First-principles data

tetragonal Ag₃Te₂ in P4̄2₁m, No. 113 by LDA -> calculated band gap 0.0 eV
rhombohedral In₂LaTlCl₆ in R3, No. 146 by DD-RSH-CAM -> onset of strong absorption (10 per μm) 5.475 eV, reflectance at 589 nm 9.711 %, refractive index at 589 nm 1.905, extinction coefficient at 589 nm 0.000, refractive index at 193 nm 2.468, extinction coefficient at 193 nm 0.886
tetragonal GaInAs₂ (100) in P4̄m2, No. 115, slab thickness = 18.7 Å by mBEEF (remark: doubtful: it includes the strain energy of another functional's geometry) -> surface energy 0.6 J/m2
orthorhombic Ti₃AsN in Cmcm, No. 63, neutral Va_As, 30 atoms per supercell, pure elements as reference by OFR2 (remark: doubtful: it includes the strain energy of another functional's geometry) -> defect formation energy 3.6 eV
orthorhombic FeCr₂ (010) in Fmmm, No. 69, slab thickness = 9.7 Å by PBEsol -> work function 4.9 eV
InAl3As2Sb2 in R3m, (11-20) surface, 4.3 Å film by r2SCAN -> calculated smallest direct gap 2.049 eV
CaZnIn in P31m, Ni substituting for Zn, 1 in 9 by BEEF-vdW -> density of states within about 0.4 eV of the Fermi level 0.604 states/eV per atom
Mn2SSe2 in R-3m, sheet, 2 layers by LDA (remark: doubtful) -> magnetocrystalline anisotropy (positive for an easy axis) 0.003 meV/atom, magnetocrystalline anisotropy per area of the film (positive for an easy axis) 0.055 mJ/m²
Ca2Cu4AlGe3 in C222, Mn substituting for Cu (site 3 of 3), 1 in 12 by r2SCAN -> substitution energy 0.6 eV
rhombohedral RuKO₃ (101̄1) in R3̄m, No. 166, slab thickness = 8.9 Å by HSE06 (remark: doubtful) -> electron affinity 2.9 eV
rhombohedral In₃Te₂ (112̄0) in R3̄m, No. 166, slab thickness = 8.6 Å by vdW-DF3-opt1 -> density of states within about 0.2 eV of the Fermi level 0.389 states/eV per atom
rhombohedral Bi₂MnGeS₆ in R3, No. 146, neutral Va_S (2-fold site), 30 atoms per supercell, pure elements as reference by PET-OMat-S (machine-learned potential) (remark: not the ground state) -> defect formation energy 0.8 eV
rhombohedral WNb₃C₄ (112̄0) in R3̄m, No. 166, slab thickness = 4.7 Å by PBEsol -> density of states within about 0.2 eV of the Fermi level 0.574 states/eV per atom
Hf3S2Se2Te2 in C2, sheet, 1 layer by rev-vdW-DF2 -> calculated smallest direct gap 1.146 eV
tetragonal ZnZr₂Y in P4mm, No. 99 by PBEsol -> energy of formation -0.1 eV/atom
monoclinic Bi₂SSeI₂ in Pm, No. 6, 2D sheet, 2-layer by HSEsol -> calculated band gap 2.0 eV
cubic MgSrCs₂Br₆ in Fm3̄m, No. 225 by r2SCAN -> lattice constant a 11.31 Å
monoclinic CdLi₂SiSe₂STe in Cm, No. 8 by HSE12 -> calculated band gap 2.9 eV
monoclinic Ga₇P₃As₃Sb in Cm, No. 8, neutral Va_P (site 3 of 3), 42 atoms per supercell, pure elements as reference by PBEsol (remark: doubtful: it relaxed to a cell whose proportions differ from the given one's by over 8%) -> defect formation energy 3.2 eV
tetragonal AgPd₃Ba₂Sb₄ in P4̄m2, No. 115, neutral Baᵢ, supercell size: 30 atoms by HISS -> density of states within about 0.4 eV of the Fermi level 0.351 states/eV per atom
rhombohedral Lu₄Sr₃O₉ in R3, No. 146, Y_Lu (site 3 of 4), 1 out of 8 by DD-RSH-CAM -> calculated widest gap near the Fermi level 6.576 eV, calculated gap between filled and empty levels 6.576 eV
orthorhombic W₆NbTa₅ (001) in Immm, No. 71, slab thickness = 20.4 Å by HSE06 -> work function 5.0 eV
TiNb2CN2 in I4/mmm, (110) surface, 6.5 Å film by HISS (remark: doubtful: it includes the strain energy of another functional's geometry) -> surface energy 1.7 J/m2
stannite ZnCu₂GeS₄ in I4̄2m, No. 121, Cd_Zn, 1 out of 5 by PBEsol -> substitution energy 0.4 eV